Computed values

| formula | system | theory | Hirshfeld charge on the Ru atom [e] | Hirshfeld charge on the butadiene ligand [e] | Hirshfeld spin population on the Ru atom | Hirshfeld spin population on the butadiene ligand |
|---|---|---|---|---|---|---|
| gaseous Ru(C4H6)⁻ | doublet, anion of: (butadiene)ruthenium | ωB97X-D3(BJ) | -0.32 | -0.68 | 0.91 | 0.09 |